DFT results

Compound	System	Functional	Remark	Result
Ga$_{2}$O$_{3}$ in the amorphous state	O atom (bonded to 3 Ga; 2.66 Å from the defect) at an O vacancy (charge +2; the missing O was bonded to 3 Ga; nearest metals Ga at 1.8 Å, Ga at 2.2 Å, Ga at 2.4 Å, Ga at 2.4 Å and Ga at 3.2 Å)	r²SCAN	such values missed their lab check; a learned potential made the glass; includes a lasting rearrangement of the glass	¹⁷O quadrupole coupling constant (C_Q) 5.85 MHz; EFG asymmetry parameter η 0.06
InCl(NH$_{3}$)⁺ + Cl + 2e⁻ channel in electron ionization of gaseous InCl$_{2}$(NH$_{3}$)	-	CCSD(T)//ωB97X-D3(BJ)	not checked against measurements	thermochemical threshold at 0 K 10.45 eV
pristine TiN(100)	surface Ti atom (bonded to 5 N, and to O of the adsorbate; 0.1 Å above the adsorbate-free surface's top heavy atom) beside intact adsorbed NO, 0.86 nm⁻² coverage	RPBE ΔSCF on r2SCAN+rVV10 geometries	its lab check passed, but had no case like this; its calibration, in a metal, may not carry over	binding energy of the Ti 2p3/2 photoemission line (zero at the Fermi level, calibrated using one measured line) 455.20 eV
an isolated pair of neutral Xe and Ta atoms	lowest electronic state found, relative to the separate atoms	scalar-relativistic PBE0	not checked against measurements; lacks spin-orbit coupling, which matters here	interaction potential at an internuclear distance of 2 Å 6.857 eV; interaction potential at an internuclear distance of 2.2 Å 3.108 eV; interaction potential at an internuclear distance of 2.4 Å 1.394 eV; interaction potential at an internuclear distance of 2.6 Å 0.654 eV; interaction potential at an internuclear distance of 2.8 Å 0.325 eV; interaction potential at an internuclear distance of 3 Å 0.171 eV